Simulation summary

| Crystal | Symmetry | System | Theory | Remark | Result |
|---|---|---|---|---|---|
| wurtzite AlN with Zn on 4.17% of the cation sites and V on 2.08% of the cation sites | - | stress-free, one quasi-random Al45Zn2VN48 cell | r2SCAN | not checked against measurements | lattice parameter a 3.116 Å; lattice constant c 4.991 Å |
| clean RuAl(110) surface | - | C atom (bonded to H and 2 C, and to 2 Ru and Al of the surface; one of 3 alike) of intact adsorbed NiCp2, coverage 1.00 per nm² | PBEsol ΔSCF on r²SCAN+rVV10 geometries | not checked against measurements; partly dissociated, with a bond stretched by over 18% | work-function-corrected C 1s binding energy shift vs. C with 4 bonded H neighbours in CH4 vapour (Φ of the adsorbate-free surface added) -1.15 eV |
| C2H5 adsorbed on Si-terminated NbSi2(10-12) | - | - | rev-vdW-DF2 | - | d_min(C–Si), adsorbate C to surface Si 1.93 Å; d_min(C–Nb), adsorbate C to surface Nb 2.70 Å; d_min(H–Nb), adsorbate H to surface Nb 2.15 Å; max. C-H bond length (adsorbate) 1.14 Å; d(C–C) in the adsorbate 1.54 Å |
| oxygen vacancy near the a-Al2O3/a-In3GaZn2O8 interface | - | 1.3 Å into the amorphous In3GaZn2O8 from interface 1, total charge +2, reaction: H in the O vacancy + H on a nearby anion → the vacancy + H2 | r²SCAN + transition-state theory with a kT/h prefactor | one path at one site in one model; not checked against measurements | log10 kf (kf in s⁻¹, ZPE-corrected) at 125 °C -0.5; log10 kf (kf in s⁻¹, ZPE-corrected) at 400 °C 5.2; log10 of the backward rate constant in s⁻¹, including ZPE correction, at 125 °C 3.1; log10 of the backward rate constant in s⁻¹, including ZPE correction, at 400 °C 7.4 |
| a-InGaZnO4 | - | Ga atom (bonded to 4 O; 3.51 Å from the defect) at an O vacancy (charge +2; the missing O was bonded to 2 In and 1 Zn; nearest metals In at 1.9 Å, In at 2.3 Å, Zn at 2.4 Å, Ga at 3.4 Å and Ga at 3.5 Å) | r2SCAN | not checked against measurements; a learned potential made the glass; includes a lasting rearrangement of the glass; without the cell's charged background, about 0.2 eV higher per unit of positive charge; with the core hole its sign may differ | Ga 1s binding energy shift in the initial-state approximation, relative to the Ga mean in the pristine film -0.22 eV; initial-state contribution to the Ga 1s binding energy shift, referenced to the same atom with no defect present 0.04 eV |
| the reaction CH3Cl* → CH3* + Cl* on Sc/Si-terminated ScSi(010) (axes c < a < b) | - | - | optB88-vdW//rev-vdW-DF2 | not checked against measurements; the program warned about an electronic state | surface reaction energy ΔE, each adsorbate in its own cell -2.75 eV |
| gaseous EtCOMe | - | name: 2-butanone | CCSD(T)//ωB97X-D3(BJ) | - | IE_v 9.67 eV; adiabatic IE 9.51 eV |
| hydroxylated α-Al2O3(0001), with 15.3 bridging OH per nm² | - | band of the antisymmetric Al-O stretch of OH bonded to two Al (mixed with the skeletal bend at Al bonded to six O; bend of OH bonded to two Al; one mode per cell) at the reacting site after the step O-H* + O-HfCl3* → (O)2HfCl2* + HCl (earlier: HfCl4 binds at O-H and loses Cl as HCl), 1.4 nm² cell | PBEsol | such values missed their lab check in r2SCAN+rVV10; the product may have lower forms; less sure, as it couples to atoms that were held | harmonic frequency 600 1/cm |
| C on O's site near the interface of amorphous SiO2 on amorphous InGaZnO4 (model 2) | - | 2.0 Å into the amorphous InGaZnO4 from interface 1 | TASK | one site in one model; a metastable level in HSE06; the glass itself may hold the carrier; a nearby site is lower; a lower state of another sort isn't counted; includes a wider rearrangement of the stack; an unsure charge correction; the same calculation in HSE06 missed its lab check | trap energy ET − EV for the +3/+2 transition, with respect to the a-InGaZnO4 valence band 2.20 eV |
| the reaction MoO(C6H6)* → Mo(C6H6)* + O* on Mo(110) | - | - | r²SCAN+rVV10//rev-vdW-DF2 | the same calculation in rev-vdW-DF2 missed its lab check; the saddle has no imaginary mode on a rigid slab; the barrier may be too low, as DFT didn't follow the whole path | activation energy from the adsorbed reactant 0.89 eV |
| amorphous multicomponent oxide with In, Ga and Zn cations in a mole ratio of 5:1:3 | - | O atom (bonded to 1 In and 3 Zn; 2.76 Å from the defect) at an O vacancy (charge +2; the missing O was bonded to 1 In, 1 Ga and 2 Zn; nearest metals Zn at 2.0 Å, Zn at 2.3 Å, In at 2.6 Å, Ga at 2.9 Å and Ga at 3.2 Å) | HSE06 on r²SCAN geometries | such values missed their lab check; a learned potential made the glass; includes a lasting rearrangement of the glass | ¹⁷O QCC (C_Q) -2.87 MHz |
| amorphous multicomponent oxide with In, Ga and Zn cations in a mole ratio of 2:1:2 | - | O atom (bonded to 1 In, 2 Ga and 1 Zn; 3.74 Å from the defect) at an O vacancy (charge +2; the missing O was bonded to 2 In, 1 Ga and 1 Zn; nearest metals Ga at 2.1 Å, Zn at 2.4 Å, In at 2.4 Å, In at 2.6 Å and Ga at 3.2 Å) | HSE06 on r²SCAN geometries | such values missed their lab check; a learned potential made the glass | ¹⁷O QCC (C_Q) -2.65 MHz |
| a-SiOCN containing 11 at.% H (Si40O40N18C10H14 cell) | - | reaction Si-C + HF → Si-F + H-C of one molecule with one Si-C bond, at one 1.84 Å bond picked as typical, with the attacked Si bonded to 1 O and 3 C, and the leaving C to 2 H and 2 Si at angles of 105°, 109° and 114° to the bond | r²SCAN+rVV10 | the glass is a bond-switching model | zero-point energy correction to the pre-reaction complex energy (relative to the free gas and the empty glass) 0.11 eV; zero-point energy correction to the transition-state energy relative to the free gas and the empty glass -0.04 eV; ΔE_ZPE for the reaction (starting from the free gas and the empty glass) 0.13 eV |
| bare Cu(111) | - | surface Cu atom (bonded to 9 Cu, and to N of the adsorbate; 0.2 Å above the adsorbate-free surface's top heavy atom) beside intact adsorbed MeNH2, coverage 1.14 per nm² | r²SCAN ΔSCF on r²SCAN+rVV10 geometries | its lab check passed, but had no case like this | Cu 2p3/2 binding energy (referenced to the Fermi level, calibrated to one measured line) 932.50 eV; Cu 2p3/2 core-level shift with respect to the substrate line -0.30 eV; initial-state contribution to the Cu 2p3/2 core-level shift relative to the substrate peak -0.18 eV; relaxation contribution to the Cu 2p3/2 chemical shift with respect to the substrate peak -0.12 eV |
| bare W(110) | - | methoxo(methyl)bis(methylcyclopentadienyl)hafnium adsorbed on a full inhibitor layer of ethanol (bound by EtOH → C2H5O* + ½ H2; 6.7 per nm²), 1.48 nm² cell | transition-state theory on rev-vdW-DF2//r²SCAN+rVV10 | not checked against measurements; with estimated vibrations | log10 of the molecular desorption rate constant in s⁻¹ at 150 °C 12.4 |
| gas-phase dissociation ZrCpCl2⁻ → ZrCl2⁻ + Cp | - | - | ωB97M-V//ωB97X-D3(BJ) | not checked against measurements; a ground state's spin is unsure | ΔE_diss(0 K) 4.17 eV |
| the gas-phase reaction RuCp2 + Si(OH)(NH2)3 → Ru(OSi(NH2)3)Cp + CpH | - | second reactant: a molecular model of a silanol on nitride; surface modeled: silicon nitride | transition-state theory with Eckart tunneling on ωB97M-V//ωB97X-D3(BJ) | not checked against measurements; another of the model's groups binds in the highest saddle, which may lie too low; part of the path wasn't followed, so the barrier may be higher | log₁₀ reaction probability per collision (100 °C, high-pressure limit) -30.1; log₁₀ reaction probability per collision (200 °C, high-pressure limit) -25.0; log₁₀ reaction probability per collision (300 °C, high-pressure limit) -21.7; log₁₀ reaction probability per collision (400 °C, high-pressure limit) -19.3 |
| low quartz (SiO2) | - | N-on-O substitution, charge +1, spin 1, about C1 symmetry, nucleus: O with 2 Si at 1.58 to 1.63 Å, 2.66 Å from the atom with the most spin | HSE06 | HSE06, which gave the structure, may spread the hole too far | smallest-magnitude principal value of the ¹⁷O hyperfine tensor -0.85 MHz; principal component of A(¹⁷O) with the second-largest magnitude -1.54 MHz; ¹⁷O principal hyperfine coupling constant (largest in magnitude) -8.50 MHz; A_iso^core(¹⁷O) 2.05 MHz |
| the reaction CH2NH* → CH2N* + H* on Al-terminated Al3Ti(110) | - | - | optB88-vdW//rev-vdW-DF2 | the same calculation in rev-vdW-DF2 missed its lab check | activation energy from the adsorbed reactant 0.81 eV; TS energy vs. gas-phase reactant -0.83 eV |
| single H atom inserted into amorphous Cu50Zr50 | - | mean over cells | r²SCAN on a learned potential's geometries | a learned potential made the glass | mean hop length along the easiest endless path 1.5 Å |
| 3C-SiC | F-43m | Be on Si's site, with the pure elements as reservoirs | r²SCAN with HSE06 band edges | not checked against measurements | E_form (EF at midgap) 3.57 eV; q minimizing the formation energy E_f(q) at EF = Eg/2 above the VBM -1 e |
| isolated neutral Fe–Cs diatomic system | - | lowest electronic state found, spin-unrestricted | scalar-relativistic r²SCAN | - | ⟨S²⟩ value at R = 2.2 Å 3.90; ⟨S²⟩ value at R = 2.4 Å 3.91; ⟨S²⟩ value at R = 2.6 Å 3.95 |
| T-phase (P42/nmc) ZrO2 (001) film with 6 layers of metal ions and vacuum on both sides | - | indexed on a 3.6 × 3.6 × 5.2 Å cell, at +3% biaxial strain, bare, held to its symmetry | HSE06 on r²SCAN+rVV10 geometries | not checked against measurements; keeps its phase only while its symmetry is held | γ_surf (mean of both faces, relative to the equally strained crystal) 1.3 J/m²; energy relative to the unstrained bulk monoclinic (P21/c) phase 573.6 meV per cation; vacuum-level difference ΔE_vac between the two sides (absolute value) 0.00 eV |
| amorphous Si3N4, surface groups: 4.3 NH2/nm² + 4.3 NH/nm² | - | MoF6 adsorbed, 1.16 nm² cell | HSE06-D3(BJ)//r²SCAN+rVV10 | not checked against measurements; one patch of a glass that a learned potential made; the slab has a lower form | E_ads of the molecule (negative = bound) -1.15 eV |